Formula & Symmetry & System & Functional & Remark & Result \\
\hline
pair of neutral Na and Pb atoms in vacuum & - & lowest potential curve found, separated-atom asymptote set to zero & scalar-relativistic CCSD(T) & not checked against measurements; lacks spin-orbit coupling, which matters here & interaction energy (1.5 Å apart) 15.45 eV; interaction energy (1.6 Å apart) 10.61 eV; interaction energy (1.8 Å apart) 4.882 eV; interaction energy (2 Å apart) 1.924 eV; interaction energy (2.2 Å apart) 0.342 eV; interaction energy (2.4 Å apart) -0.490 eV \\
cubic indium(III) oxide & - & Sn_In-Oᵢ, charge +1, on the In site with 6 O at 2.13 to 2.23 Å, atom: O with 1 O at 1.49 Å, 1 Sn at 2.02 Å and 1 In at 2.22 Å, part of the defect & r2SCAN ΔSCF & such values missed their lab check & core-level O 1s binding-energy shift (relative to the perfect crystal) 2.48 eV; initial-state part of the O 1s shift (relative to the perfect crystal) 1.98 eV; final-state (screening) part of the O 1s shift (relative to the perfect crystal) 0.50 eV \\
rutile stannic oxide & P4₂/mnm, no. 136 & Si_Sn, charge +1, spin 1/2, about C2v symmetry, nucleus: Si with 5 O at 1.74 to 1.82 Å, part of the defect, 2.13 Å from the atom with the most spin & DD-PBE0 on HSE06 geometries & - & net spin on the atom (in its Voronoi cell) -0.009 electrons \\
gas-phase reaction InH2(NH2) → InH(NH2) + H & - & - & a collision-limit estimate on ωB97M-V//PBE0-D3(BJ) & not checked against measurements & log10 of an upper bound on the high-pressure rate constant in s⁻¹ (200 °C) -17.2; log10 of an upper bound on the high-pressure rate constant in s⁻¹ (300 °C) -11.2; log10 of an upper bound on the high-pressure rate constant in s⁻¹ (400 °C) -7.1 \\
amorphous Al2O3 with 7.2 OH per nm² & - & MoOCl4 adsorbed on a full inhibitor layer of ethanol (bound by EtOH + OH* → C2H5O* + H2O; 5.4 per nm²), less one molecule per cell,, 1.11 nm² cell & transition-state theory on optB88-vdW//r2SCAN+rVV10 & not checked against measurements; one patch of a glass that a learned potential made; the slab has a lower form; with estimated vibrations & Arrhenius activation energy of molecular desorption (400 °C) 1.02 eV; log10 of the rate constant of molecular desorption in s⁻¹ (250 °C) 7.6; log10 of the rate constant of molecular desorption in s⁻¹ (400 °C) 9.9; log10 of the rate constant of molecular desorption in s⁻¹ (550 °C) 11.2 \\
reactant complex of the gas-phase oxidative addition Rh(acac)(CO) + HCl → RhH(acac)Cl(CO) & - & singlet; acac: acetylacetonate & ωB97X-D3(BJ) & - & Cl-H distance (bond that the reaction breaks) 1.30 Å; Cl-H Mayer bond order (bond that the reaction breaks) 0.92; Rh-Cl distance (bond that the reaction forms) 2.39 Å; Rh-Cl Mayer bond order (bond that the reaction forms) 0.46; Rh-H distance (bond that the reaction forms) 2.68 Å; Rh-H Mayer bond order (bond that the reaction forms) 0.00 \\
CuAl2-type AgIn₂ & - & - & r2SCAN + spin-orbit coupling & not checked against measurements & product ρλ of resistivity and mean free path (constant mean free path, along a) 9.63 ×10⁻¹⁶ Ω m²; product ρλ of resistivity and mean free path (constant mean free path, along c) 9.79 ×10⁻¹⁶ Ω m²; product ρλ of resistivity and mean free path (constant mean free path, averaged over directions) 9.68 ×10⁻¹⁶ Ω m² \\
gaseous Zr(NMe2)2 & - & name: bis(dimethylamido)zirconium & B2GP-PLYP-D3(BJ)//ωB97X-D3(BJ) & not checked against measurements; a ground state's spin is unsure; not a one-electron transition, so may not be a spectrum's first strong band & vertical ionization energy 5.60 eV \\
polar o-Hf₀.₅Zr₀.₅O₂ with 18.8% of the cations replaced by Sm and 4.69% of the O sites left vacant as compensation & - & at zero stress, single quasirandom Hf₁₃Zr₁₃Sm₆O₆₁ supercell without domain walls, tensor axes: 1 long axis, 3 along P (P = 0 in fluorite) & HSE06 hybrid DFT & not checked against measurements; the polar phase is strongly distorted; a more distorted form of the stress-free polar phase is lower & piezoelectric constant d33 -1.1 pm/V; piezoelectric constant d31 0.2 pm/V; piezoelectric constant d32 -1.0 pm/V; piezoelectric constant d15 -0.7 pm/V; piezoelectric constant d24 9.5 pm/V; piezoelectric constant d33,f of a clamped film (along c) -1.39 pm/V \\
thermal ALD of TiAl on Al-terminated γ-TiAl(110) from Ti(C6H6)2, then Al(C2H5)3 & - & doses: 10 Pa for 2 s then 100 Pa for 10 s, with 5 s purges & a mean-field microkinetic model on optB88-vdW//rev-vdW-DF2 (worse than guessing on published processes) & this model missed its lab check; the model has no sink for the precursor's carbon, so any that stays limits growth; saturation is unsure, as dense layers rebuild the surface; no growth of TiAl, with solid TiC favoured; that may be false, as this functional puts deposition too far uphill; not yet steady; the lack of growth may be false, as a ligand can't leave in the model & net Al growth per cycle (200 °C) 0.011 atoms/nm²; net Ti growth per cycle (200 °C) 0.00 atoms/nm² \\
the reaction Si3H8* → SiH3SiH2SiH2* + H* on Si-terminated tetragonal MoSi2(112) precovered with 12.1 O per nm² & - & 1.24 nm² cell & rev-vdW-DF2 & the layer has a lower arrangement that the search missed; the surface itself rearranges; may include a further rebuilding of the surface; the saddle is mainly another motion than the bond's breaking & Si-H distance in the transition state (breaking bond) 1.55 Å; magnitude of the transition state's imaginary frequency (rigid slab) 58 cm-1; net Bader charge on the adsorbate in the transition state 0.11 e; zero-point correction to the forward barrier -0.02 eV \\
diamond-cubic Ge & Fd-3m & interstitial C, with the pure elements as reservoirs & HSE06 hybrid DFT & an unsure finite-size correction; a lower state may be missing; not checked against measurements & formation energy with Fermi level in mid gap 4.99 eV; most stable charge with Fermi level in mid gap 0.00 e; formation energy with Fermi level at valence band top (charge +1) 4.64 eV; formation energy with Fermi level at valence band top (charge 0) 4.99 eV; formation energy with Fermi level at valence band top (charge -1) 5.49 eV \\
a-SiCN:H with 39 at.% H (modeled as Si₃₆N₂₂C₂₈H₅₄) & - & reaction Si-N + NH3 → Si-NH2 + H-N of one molecule with one Si-N bond, one representative bond, length 1.72 Å, reacting Si center with 2 N and 2 C neighbors, departing N with 3 Si at 113° and 121° relative to the bond & rev-vdW-DF2 on r2SCAN+rVV10 geometries & not checked against measurements; the glass is a bond-switching model & energy of the molecule beside the bond before it reacts (relative to the free gas and the empty glass) -0.42 eV \\
cerium-doped ZrO₂ in the polar Pca2_1 phase, Ce on 18.8% of cation sites & - & zero external stress, random alloy modelled by one Zr₂₆Ce₆O₆₄ SQS & DFT-LDA & not checked against measurements & Hill bulk modulus 228 GPa; Hill shear modulus 93 GPa \\
wurtzite BeO & P63mc & Li on Be's site, in its lowest form at each charge & DD-r2SCAN & not checked against measurements & transition level above valence band (0/-1) 2.01 eV; pressure coefficient of the transition level's height above the valence band (0/-1) -5 meV/GPa; pressure coefficient of the transition level's depth below the conduction band (0/-1) 55 meV/GPa \\
bare Pt(111) slab & - & one impact of a neutral 4 eV Xe atom, polar angle of incidence 45°, impact parameters of 1.84 Å and 1.91 Å with respect to two first-layer Pt atoms, surface temperature 0 K, depth counted downward from the top host atom & r2SCAN molecular dynamics & one trajectory, not a mean & gain in potential energy (at 502.7 fs) 0.59 eV \\